Calculated properties

According to PBEsol ΔSCF on r2SCAN+rVV10 geometries, a Hf atom (bonded to 4 N, and to Ni of the surface) of intact adsorbed Hf(NMe2)4 on pristine NiAl(110) (1.08 nm⁻² coverage) (remark: its lab check passed, but had no case like this; its calibration, in a metal, may not carry over; less sure for a transition metal in a compound) has a core-level Hf 4f7/2 binding energy (from the Fermi level, calibrated to one measured line) of 15.30 eV.